Calculated properties

Formula	Symmetry	Case	Functional	Remark	Result
Sc3ZnAl3Ge2	P-62m	(0001) surface, ending in Sc3Zn over Al3Ge2	DFT-r2SCAN	-	electron work function 3.94 eV
tetragonal Ru2Ge3	-	(001) surface, top layer a half-occupied layer of Ru, then 2 Ge	DFT-r2SCAN	-	electron work function 4.38 eV
zinc-blende ZnSe	-	pair made of a missing Zn atom and an In dopant on a Zn site (VZn–InZn)	DFT-HSE06	shallow levels aren't counted	lowest stable net charge -1 e
4H-silicon carbide	P6_3mc	pair made of a missing Si atom and a Ti dopant on a Si site (VSi–TiSi)	DFT-HSE06	Ti_Si–v_Si(+1) can rearrange into a lower defect; Ti_Si–v_Si(0) can rearrange into a lower defect; Ti_Si–v_Si can rearrange into a lower defect	(0/+1) CTL above the VBM 0.02 eV; (0/+1) CTL below the CBM 3.12 eV
Sr4BiSbO	I4mm	(110) surface, top layer a half-occupied layer of Sr, then Sr2BiSbO	r2SCAN+rVV10	-	Δz of surface Sr (positive away from the slab center) -0.24 Å
paradamite (Zn2(AsO4)(OH))	-	neutral missing O atom (VO), site 2i at 0.24 0.53 0.64, O-rich	DFT-r2SCAN	-	unrelaxed E_form 3.27 eV; change in total magnetic moment 0.0 Bohr magnetons
zircon (ZrSiO4)	-	pair made of a missing O atom and a F dopant on an O site (VO–FO)	DFT-HSE06	-	E_bind (positive = bound) for F_O^{•} + v_O^{••} → (F_O–v_O)^{•••} 0.32 eV; E_bind (positive = bound) for F_O^{•} + v_O^{×} → (F_O–v_O)^{•} 0.43 eV
(YxLu1−x)2O3 (x = 0.375)	Ia-3	random mixed crystal	DFT-HSE06	-	calculated Eg (with SOC) 5.29 eV; calculated direct gap Eg^dir 5.46 eV; calculated Eg bowing factor 0.16 eV; band gap bowing with SOC 0.41 eV